{"formula": "low-density amorphous structure of InGaZnO₄ at 5.53 grams per cubic centimetre", "case": "O atom (bonded to 1 In, 1 Ga and 1 Zn; 2.83 Å from the defect) (the higher in coupling of 2 such) at an O vacancy holding two H (charge 0; as two H on metals; the missing O was bonded to 3 In and 1 Ga; nearest metals Ga at 1.9 Å, In at 2.3 Å, In at 2.4 Å, In at 2.8 Å and In at 3.6 Å)", "xc": "HSE06 on r2SCAN geometries", "remark": "such values missed their lab check; a learned potential made the glass; includes a lasting rearrangement of the glass; the sign means little, as η is near 1", "¹⁷O QCC (C_Q) [MHz]": 4.22}
{"formula": "α-cristobalite SiO₂(101) with 4.9 single Si-OH groups per nm²", "case": "reaction O-H* + Ru(EtCp)(dmpd) → O-Ru(EtCp)* + Hdmpd (first ligand exchange; dmpd = 2,4-dimethylpentadienyl), surface cell area 1.63 nm²", "xc": "rev-vdW-DF2//r2SCAN+rVV10", "remark": "r2SCAN+rVV10 missed its lab check on barriers", "transition-state energy relative to the adsorbed state [eV]": 1.08, "ETS relative to separated reactants [eV]": 0.19, "reverse activation barrier measured from the adsorbed final state [eV]": 0.59, "overall barrier height, largest energy difference between any state and a later, higher one, counting desorption [eV]": 2.34}
{"formula": "baddeleyite-type hafnium oxide", "case": "hydrogen at an interstitial site next to a hafnium vacancy defect, charge -1, atom: O with 1 H at 0.97 Å and 2 Hf at 2.07 to 2.14 Å, 1.0 Å from the defect", "xc": "DFT-r2SCAN", "ground-state q_Bader(O) [e]": -1.33, "change in O Bader charge relative to the perfect crystal [e]": -0.04}